First-principles data

short-circuited capacitor of tetragonal P42/nmc ZrO2(100) with Ta-terminated TaN(111) electrodes, 8 cation planes thick, polar-phase lattice imposed, pseudocubic Miller indices, fourfold axis in the interface plane along the polar phase's long axis, rock-salt TaN strained to the film, atomically sharp single-domain model
functional: r2SCAN+rVV10
remark: not checked against measurements
minimum principal strain of the electrode matched to the film (tensile positive): -2.2 %
higher principal epitaxial strain of the electrode on the film (tensile positive): -1.9 %

HfN/Ga0.67Sc0.33N/HfN stack in short circuit ((0001)-oriented wurtzite film, Hf-terminated (111) electrodes), single-domain film of 8 cation layers, zigzag-chain ordering of the minority cation, NaCl-type HfN coherently strained to the film
functional: r2SCAN+rVV10
remark: not checked against measurements
minimum principal strain of the electrode matched to the film (tensile positive): 3.6 %
higher principal epitaxial strain of the electrode on the film (tensile positive): 3.6 %